Calculated properties

Q: What does r2SCAN+rVV10 give for LaPS₄ in #142?
A: The mean Bader charge on lanthanum atoms is 1.97 e, the mean Bader charge on phosphorus atoms is 1.63 e and the mean Bader charge on sulfur atoms is -0.90 e.

Q: What does r2SCAN+rVV10 give for Tl₂TiBr₂Cl₄ in #12?
A: The mean Bader charge on thallium atoms is 0.79 e, the mean Bader charge on titanium atoms is 2.05 e, the mean Bader charge on bromine atoms is -0.56 e and the mean Bader charge on chlorine atoms is -0.63 e.

Task: estimate the DFT (r2SCAN) result for Sr₂Pt₃Ga₄Sn in #115.
Answer: mean Bader charge on strontium atoms 1.42 e, mean Bader charge on platinum atoms -1.36 e, mean Bader charge on gallium atoms 0.31 e and mean Bader charge on tin atoms 0.00 e

Task: estimate the DFT (r2SCAN) result for Pd₇CuAu₄ in #2.
Answer: mean Bader charge on palladium atoms 0.02 e, mean Bader charge on copper atoms 0.34 e and mean Bader charge on gold atoms -0.12 e

Q: What does DFT (r2SCAN) give for WPt₅Cu₂ in #139?
A: The mean Bader charge on tungsten atoms is 1.44 e, the mean Bader charge on platinum atoms is -0.43 e and the mean Bader charge on copper atoms is 0.34 e.

Q: What does DFT (r2SCAN) give for LaIrP in #109?
A: The mean Bader charge on lanthanum atoms is 1.64 e, the mean Bader charge on iridium atoms is -0.94 e and the mean Bader charge on phosphorus atoms is -0.70 e.

Task: estimate the DFT (r2SCAN) result for Zr5Ni4Al in P4/m.
Answer: mean Bader charge on zirconium atoms 1.30 e, mean Bader charge on nickel atoms -1.57 e and mean Bader charge on aluminum atoms -0.20 e

Task: estimate the DFT (r2SCAN) result for LaAg2Zn3 in P6/mmm.
Answer: mean Bader charge on lanthanum atoms 1.47 e, mean Bader charge on silver atoms -0.55 e and mean Bader charge on zinc atoms -0.12 e

Q: What does DFT (r2SCAN) give for Ta₄GaC₂ in #63?
A: The mean Bader charge on tantalum atoms is 1.31 e, the mean Bader charge on gallium atoms is -1.16 e and the mean Bader charge on carbon atoms is -2.03 e.

Q: What does DFT (r2SCAN) give for Sr₂FeN₂ in #2?
A: The mean Bader charge on strontium atoms is 1.41 e, the mean Bader charge on iron atoms is 0.59 e and the mean Bader charge on nitrogen atoms is -1.71 e.

Task: estimate the r2SCAN+rVV10 result for Tl₅S₂Br in #140.
Answer: mean Bader charge on thallium atoms 0.53 e, mean Bader charge on sulfur atoms -0.99 e and mean Bader charge on bromine atoms -0.67 e

Q: What does DFT (r2SCAN) give for Tm₃Ir₄Ge₁₃ in #223?
A: The mean Bader charge on thulium atoms is 1.70 e, the mean Bader charge on iridium atoms is -1.20 e and the mean Bader charge on germanium atoms is -0.02 e.

Q: What does DFT (r2SCAN) give for CsCl-type YbTl?
A: The mean Bader charge on ytterbium atoms is 1.27 e and the mean Bader charge on thallium atoms is -1.27 e.

Q: What does r2SCAN+rVV10 give for InGaBi in #11?
A: The mean Bader charge on indium atoms is 0.22 e, the mean Bader charge on gallium atoms is 0.01 e and the mean Bader charge on bismuth atoms is -0.22 e.

Task: estimate the DFT (r2SCAN) result for Y₄Sn₃ in #220.
Answer: mean Bader charge on yttrium atoms 1.57 e and mean Bader charge on tin atoms -2.09 e

Q: What does r2SCAN+rVV10 give for C₆H₁₈Cl₂MnN₁₈O₄ in #143?
A: The mean Bader charge on manganese atoms is 1.48 e, the mean Bader charge on carbon atoms is 1.35 e, the mean Bader charge on oxygen atoms is -1.06 e, the mean Bader charge on nitrogen atoms is -0.84 e, the mean Bader charge on hydrogen atoms is 0.40 e and the mean Bader charge on chlorine atoms is 1.27 e.

Task: estimate the r2SCAN+rVV10 result for C12H26S2 in P-1.
Answer: mean Bader charge on carbon atoms 0.01 e, mean Bader charge on hydrogen atoms 0.00 e and mean Bader charge on sulfur atoms -0.03 e

Task: estimate the r2SCAN+U result for CsCdMoF₆ in #74.
Answer: mean Bader charge on cesium atoms 0.95 e, mean Bader charge on cadmium atoms 1.51 e, mean Bader charge on molybdenum atoms 2.17 e and mean Bader charge on fluorine atoms -0.77 e

Q: What does DFT (r2SCAN) give for Dy₂GeO₅ in #15?
A: The mean Bader charge on dysprosium atoms is 2.23 e, the mean Bader charge on germanium atoms is 2.44 e and the mean Bader charge on oxygen atoms is -1.38 e.

Task: estimate the DFT (r2SCAN) result for NaDyS₂ in #166.
Answer: mean Bader charge on sodium atoms 0.87 e, mean Bader charge on dysprosium atoms 1.96 e and mean Bader charge on sulfur atoms -1.42 e

Task: estimate the DFT (r2SCAN) result for Sc2CuAl3 in P63/mmc.
Answer: mean Bader charge on scandium atoms 1.39 e, mean Bader charge on copper atoms -1.80 e and mean Bader charge on aluminum atoms -0.32 e

Task: estimate the DFT (r2SCAN) result for Sr3Ir2Zn3 in Cmcm.
Answer: mean Bader charge on strontium atoms 1.31 e, mean Bader charge on iridium atoms -1.63 e and mean Bader charge on zinc atoms -0.22 e

Task: estimate the r2SCAN+rVV10 result for Ba₂SnS₄ in #11.
Answer: mean Bader charge on barium atoms 1.52 e, mean Bader charge on tin atoms 1.53 e and mean Bader charge on sulfur atoms -1.14 e

Q: What does r2SCAN+rVV10 give for RbTl3Br8 in C2/m?
A: The mean Bader charge on rubidium atoms is 0.87 e, the mean Bader charge on thallium atoms is 0.97 e and the mean Bader charge on bromine atoms is -0.47 e.